DFT results

Q: What does PET-OMAD-S (machine-learned potential) give for tetragonal CsAgO (space group I4/mmm)?
A: The G$_{VRH}$ is 9.87 GPa, the polycrystalline Young's modulus (Hill) is 26.32 GPa, the c$_{11}$ is 45.03 GPa, the c$_{12}$ is 19.58 GPa, the c$_{13}$ is 15.59 GPa and the c$_{33}$ is 44.87 GPa.

Q: What does rVV10 give for C10H12N4O5Te (space group P1)?
A: The G$_{VRH}$ is 8.42 GPa, the polycrystalline Young's modulus (Hill) is 22.58 GPa and the Poisson's ratio (Voigt–Reuss–Hill average) is 0.340.

Task: estimate the PET-OMAD-S (machine-learned potential) result for VMo2NbSe8 (space group P2/m).
Answer: G$_{VRH}$ 66.75 GPa, polycrystalline Young's modulus (Hill) 160.0 GPa, Poisson's ratio (Voigt–Reuss–Hill average) 0.199, longitudinal wave velocity of the polycrystalline aggregate 5.012 km/s, polycrystalline transverse sound velocity 3.073 km/s and Debye temperature from elastic constants 378.9 K

Task: estimate the MACE-MPA-0 (machine-learned potential) result for monoclinic Ag$_{2}$Sb$_{2}$MnSe$_{6}$ (space group C2) (C2 ordered phase, 44% dissimilar pairs).
Answer: G$_{VRH}$ 14.06 GPa, polycrystalline Young's modulus (Hill) 37.43 GPa, highest Γ-point phonon frequency of the simulation cell 215.4 cm^-1, relative energy E$_{rel}$ (reference: C2/m ordering) -3.811 meV per atom, Poisson's ratio (Voigt–Reuss–Hill average) 0.331 and longitudinal wave velocity of the polycrystalline aggregate 3.037 km/s

Task: estimate the rVV10 result for Mo4S2Te3Se3 (space group Pm).
Answer: G$_{VRH}$ 30.20 GPa, polycrystalline Young's modulus (Hill) 74.81 GPa and Poisson's ratio (Voigt–Reuss–Hill average) 0.239

Task: estimate the PET-OMat-S (machine-learned potential) result for monoclinic Mn$_{2}$Au$_{4}$Ag$_{3}$ (space group C2/m).
Answer: G$_{VRH}$ 28.41 GPa, polycrystalline Young's modulus (Hill) 78.25 GPa, Poisson's ratio (Voigt–Reuss–Hill average) 0.377, longitudinal wave velocity of the polycrystalline aggregate 3.315 km/s, polycrystalline transverse sound velocity 1.472 km/s and Debye temperature from elastic constants 191.6 K

Task: estimate the PET-MAD-S 1.6 (machine-learned potential) result for monoclinic Ba$_{2}$SrAl$_{2}$As$_{4}$ (space group C2/m).
Answer: G$_{VRH}$ 22.35 GPa, polycrystalline Young's modulus (Hill) 56.13 GPa, Poisson's ratio (Voigt–Reuss–Hill average) 0.256, longitudinal wave velocity of the polycrystalline aggregate 3.835 km/s, polycrystalline transverse sound velocity 2.198 km/s and Debye temperature from elastic constants 237.8 K

Task: estimate the MACE-MPA-0 (machine-learned potential) result for orthorhombic Fe$_{3}$Zn (space group Immm).
Answer: G$_{VRH}$ 57.40 GPa, polycrystalline Young's modulus (Hill) 153.6 GPa, relative total energy (Fm-3m phase taken as zero) -9.63 meV per atom, Poisson's ratio (Voigt–Reuss–Hill average) 0.338, longitudinal wave velocity of the polycrystalline aggregate 5.467 km/s and polycrystalline transverse sound velocity 2.702 km/s

Task: estimate the PET-OMAD-S (machine-learned potential) result for tetragonal Ba$_{4}$In (space group I4/m).
Answer: G$_{VRH}$ 7.36 GPa, polycrystalline Young's modulus (Hill) 17.71 GPa, c$_{11}$ 14.81 GPa, c$_{12}$ 5.83 GPa, c$_{13}$ 6.04 GPa and c$_{33}$ 27.23 GPa

Task: estimate the MACE-MPA-0 (machine-learned potential) result for cubic Ir$_{21}$B$_{6}$Sn$_{2}$ (space group Fm-3m).
Answer: G$_{VRH}$ 80.18 GPa, polycrystalline Young's modulus (Hill) 221.8 GPa, c$_{11}$ 445.5 GPa, c$_{12}$ 250.2 GPa, c$_{44}$ 70.26 GPa and Poisson's ratio (Voigt–Reuss–Hill average) 0.383

Task: estimate the r2SCAN meta-GGA result for cubic gadolinium aluminum garnet (space group Ia-3d) (constrained to the Gd$_{3}$Ga$_{5}$O$_{12}$ lattice).
Answer: G$_{VRH}$ 95.99 GPa, polycrystalline Young's modulus (Hill) 233.4 GPa, c$_{11}$ 256.9 GPa, c$_{12}$ 77.03 GPa, c$_{44}$ 100.3 GPa and highest spin magnetic moment among all atomic sites 6.941 μ_B

Q: What does PET-OMat-S (machine-learned potential) give for tetragonal Fe$_{6}$Cu$_{3}$PdMn$_{2}$ (space group P4/mmm)?
A: The G$_{VRH}$ is 80.66 GPa, the polycrystalline Young's modulus (Hill) is 204.3 GPa, the c$_{11}$ is 286.4 GPa, the c$_{12}$ is 45.82 GPa, the c$_{13}$ is 113.6 GPa and the c$_{33}$ is 194.7 GPa.

Q: What does PET-MAD-S 1.6 (machine-learned potential) give for In2PAs (space group P3m1)?
A: The G$_{VRH}$ is 27.64 GPa, the polycrystalline Young's modulus (Hill) is 71.96 GPa, the c$_{11}$ is 99.42 GPa, the c$_{12}$ is 45.41 GPa, the c$_{13}$ is 33.61 GPa and the c$_{33}$ is 119.9 GPa.

Task: estimate the PET-MAD-S 1.6+D3(BJ) (machine-learned potential) result for hexachlorobenzene (C$_{6}$Cl$_{6}$).
Answer: G$_{VRH}$ 4.69 GPa, polycrystalline Young's modulus (Hill) 12.32 GPa and Poisson's ratio (Voigt–Reuss–Hill average) 0.314

Q: What does GFN1-xTB (tight binding) give for Pd8Tl (space group I4/mmm)?
A: The G$_{VRH}$ is 21.53 GPa, the polycrystalline Young's modulus (Hill) is 60.99 GPa, the c$_{11}$ is 157.4 GPa, the c$_{12}$ is 95.27 GPa, the c$_{13}$ is 112.5 GPa and the c$_{33}$ is 138.4 GPa.

Q: What does PET-MAD-S 1.6 (machine-learned potential) give for Zn3SnPb2As3Sb3 (space group Cm)?
A: The G$_{VRH}$ is 23.56 GPa, the polycrystalline Young's modulus (Hill) is 60.34 GPa, the Poisson's ratio (Voigt–Reuss–Hill average) is 0.281, the longitudinal wave velocity of the polycrystalline aggregate is 3.503 km/s, the polycrystalline transverse sound velocity is 1.935 km/s and the Debye temperature from elastic constants is 208.9 K.